Calculated properties

Ru4Al23Pb (Cm) by HSEsol+SOC -> near-Fermi-level density of states (DOS, window half-width ≈ 0.4 eV) 0.236 states/eV per atom
tetragonal RbNbAsO5Cl (P4/nmm, No. 129), point defect V_O^0 (1-fold site), 36 atoms/cell by PBEsol+DMFT -> maximum PM-phase persistent d-shell moment 1.859 Bohr magnetons, largest unscreened (instantaneous) d-shell local moment 2.128 Bohr magnetons
Ca2CdO3 (P-3m1), (10-10) surface, 8.8 Å film by LDA (remark: doubtful: it includes the strain energy of another functional's geometry) -> surface energy per unit area 2.05 J/m²
MgPtIn (I4mm), (100) surface, 5.2 Å film by BEEF-vdW (remark: doubtful: it includes the strain energy of another functional's geometry) -> surface energy per unit area 1.11 J/m²
Ge5Si (P-62m), (10-11) surface, 8.8 Å film, hydrogen-capped by HSEsol -> ionisation energy 5.02 eV
tetragonal Ca2PdIn(110) (P4/mmm, No. 123), 7.4-Å-thick slab by HSE06 -> theoretical band gap 0.00 eV
orthorhombic Mg4N2HF (Imma, No. 74) by PBEsol -> heat of formation -1.15 eV per atom
monoclinic Si (P21/m, No. 11) by GW (G0W0 from PBE) -> theoretical widest gap in the density of states around EF 1.234 eV, theoretical highest occupied to lowest unoccupied eigenvalue gap 1.234 eV; vs measured: Si (Fd-3m): band gap 1.17 eV (indirect)